Computed values

Within r2SCAN+D3(BJ), RbWO₃ [Pm-3m] is found to have a calculated E_gap of 0.00 eV.

zinc-blende InP [F-43m] (+1.5% biaxial strain in the (001) plane) was studied in GW (G0W0@PBE), where its calculated E_gap equals 1.02 eV. When unstrained InP (F-43m) is measured, the band gap is 1.35 eV (300 K).

Within DFT (PBE), Fe₆GaSb [P-6m2] (ferromagnetic (0001) sheets with alternating magnetization) is found to have a calculated E_gap of 0.00 eV.

A sheet of BiSbSe₃ was studied in r2SCAN meta-GGA, where its calculated E_gap equals 0.90 eV.